Computed values

compound, space group, system, method, remark, result
Cu2ZnAl2, P2/c, "Mg_Zn center, 1 in every 6 substituted", SOGGA, -, average DOS within approximately ±0.4 eV of the Fermi level 0.240 states/eV per atom
orthorhombic magnesium germanium nitride, -, "vanadium substituting for germanium, 1 in every 8 substituted", OFR2, -, net spin magnetic moment per cell 1 Bohr magnetons; largest atomic spin magnetic moment 0.894 Bohr magnetons
VNi6Ge6, P6/mmm, -, PET-OMat-S (machine-learned potential), without LO-TO splitting, highest Γ-point phonon frequency 352 cm⁻¹
Sc2Ti2Ge2N, I4/mmm, "(100) surface plane, t_film = 4.0 Å", DFT (r2SCAN), -, calculated bandgap 0.0 eV
Ti2IrNiCu2Al2, P-4m2, "Zn substituting for Cu (site 1 of 2), 1 in 8", DFT (r2SCAN), -, lattice parameter a 4.234 Å; c-axis length 6.019 Å; average distance from the dopant site to its 8 nearest neighbors 2.600 Å; volumetric strain based on volume per atom 0.478 %
Hf5Fe4Cu, P4/mmm, "(101) surface, 9.1 Å film", DFT (r2SCAN), -, average DOS within approximately ±0.2 eV of the Fermi level 0.612 states/eV per atom
zinc pyroarsenate (Zn2As2O7), P-1, -, DFT (r2SCAN), -, reciprocal of the direction-averaged inverse hole effective mass 2.126 m₀
V4CrMn3, P4/mmm, "(110) surface plane, t_film = 10.1 Å", hybrid DFT (HSE06), doubtful: it includes the strain energy of another functional's geometry, surface energy 3.7 J/m²
GaAlS3, P1, "Al_i^0 center, 30-atom cell, chemical potentials of the pure elements", DFT (r2SCAN), -, ΔEf 1.2 eV
W5Al6, Cmmm, -, MS-PBEl, -, average DOS within approximately ±0.4 eV of the Fermi level 0.531 states/eV per atom
V2W, P63/mmc, -, DFT (PBEsol), -, lowest optical-branch frequency at the BZ center (negative for an imaginary mode) 98.39 cm⁻¹
MgYSn2, I-42m, "Mg_i^0 center, 32-atom cell, chemical potentials of the pure elements", DFT (LDA), doubtful: it includes the strain energy of another functional's geometry, ΔEf 0.7 eV
V4W3, I4/mmm, "neutral V vacancy (site 2 of 2), 35-atom cell, V-rich", PET-MAD-S 1.6 (machine-learned potential), -, ΔEf 3.8 eV
RuTlF6, R-3m, "(11-20) surface, 15.5 Å film", DFT (r2SCAN), -, ionization potential (IP) 8.3 eV
Ag3AuSn2Ti2Te8, C2, -, DFT (PBEsol), -, calculated bandgap 0.0 eV
IrSbAs, -, "(001) thin film, approximately 9 Å thick, indexed in the ordered unit cell, with Bi on the outermost As sites", DFT (PBEsol), -, average DOS within approximately ±0.2 eV of the Fermi level 0.491 states/eV per atom
In3Te2, -, "(11-20) thin film, thickness ≈ 9 Å, Sc substituted for the outermost In", DFT (r2SCAN), -, calculated bandgap 0.7 eV
FeAlGe, P42/mmc, "Co substituting for Fe, 1 in 8", hybrid DFT (HSE06), -, average DOS within approximately ±0.4 eV of the Fermi level 0.386 states/eV per atom
TaPd3, P21/m, "(001) surface plane, t_film = 9.0 Å", DFT (LDA), doubtful: it includes the strain energy of another functional's geometry, surface energy 2.4 J/m²
Sc3Ag2Ga4, C2/m, "(001) surface plane, t_film = 7.3 Å", hybrid DFT (HSE06), -, work function φ 4.3 eV
CsCaI3, Cmcm, "Te substituting for I (5-fold site), 1 in 18", DD-RSH-CAM, doubtful, calculated max. energy gap near EF 3.045 eV
Mg2ZnO3, Cmmm, "Au substituting for Mg (site 1 of 3), 1 in 16", WC, -, calculated energy gap between occupied and unoccupied states 0.571 eV
MgCr2Te4, I41/amd, "Ti_Cr center, 1 in every 8 substituted", vdW-DF2, "doubtful: the moment doesn't fit the electron count, so bands are partly filled on this k-mesh", net spin magnetic moment per cell 21.9 Bohr magnetons; largest atomic spin magnetic moment 2.973 Bohr magnetons
Co3Ni4Al7, Pm, "Va_Al^0 center (site 1 of 7), 28-atom cell, chemical potentials of the pure elements", r2SCAN+rVV10, -, ΔEf 3.1 eV
Na2CdSnS4, I-4, "(100) surface plane, t_film = 9.7 Å", sX-LDA, -, calculated Eg^dir 2.587 eV
Nb2WSi3Ge3, C2, -, hybrid DFT (HSE06), -, bulk modulus B0 191 GPa
LiTcF6, Fm-3m, "neutral Li vacancy, 32-atom cell", r2SCAN+rVV10, -, average DOS within approximately ±0.4 eV of the Fermi level 0.996 states/eV per atom
ZrNiSi, Imm2, "(100) surface, 9.8 Å film", DFT (r2SCAN), -, work function φ 4.3 eV
Sc3Se2S, Immm, -, DFT (r2SCAN), -, calculated bandgap 0.0 eV
Cs2SnCl2At2, I4/mmm, -, TM, -, reciprocal of the direction-averaged inverse hole effective mass 0.349 m₀
YPt4Ge, -, "(001) thin film, approximately 14 Å thick, indexed in the ordered unit cell, with La on the outermost Y sites", MVS, -, work function φ 3.1 eV
YPd7Si2, I4/mmm, "(100) surface plane, t_film = 6.0 Å", DFT (r2SCAN), -, work function φ 4.4 eV